When HfPdCuIn (F-43m) ((110)-plane biaxial strain: +3%) is calculated with DFT-HSE06, the lowest optical-branch frequency at the BZ center (negative for an imaginary mode) is 84.80 1/cm. When CaAuZn<sub>2</sub>Ge (I4mm) is calculated with PET-OMat-S (machine-learned potential), the lowest optical-branch frequency at the BZ center (negative for an imaginary mode) is 70.66 1/cm. When K<sub>2</sub>PbSeSO<sub>8</sub> (R3m) is calculated with MACE-MPA-0 (machine-learned potential), the Debye temperature from elastic constants is 225.4 K. We ran DFT-PBEsol on BeTe (F-43m) (-1.5% uniaxial strain along [001]) and found that its strain-induced change in total energy is 1.292 meV atom⁻¹ and its longitudinal stress in uniaxial tension (+) or compression (−) is -1.150 GPa. When MoSi2-type Ti2Pd (I4/mmm) is calculated with DFT-PBEsol, the lowest optical-branch frequency at the BZ center (negative for an imaginary mode) is 157.0 1/cm, the ρ<sub>ph</sub>(300 K) in the ab plane is 13.73 micro-ohm cm, the c-axis electron-phonon resistivity at 300 K is 17.86 micro-ohm cm, the λ<sub>ep</sub> is 0.283 and the mean free path of electrons at 300 K is 8.054 nm. We ran DFT-PBEsol on L12 Fe<sub>3</sub>Ga and found that its enthalpy of formation is -0.14 eV atom⁻¹. When CdHg<sub>3</sub>S<sub>4</sub> (R3m) (0.5 GPa) is calculated with DFT-PBEsol (remark: without LO-TO splitting), the highest-frequency Γ mode without LO–TO splitting is 292 1/cm. When Mg3HgTe4 (Pm) is calculated with HSE03, the calculated electronic band gap is 1.69 eV.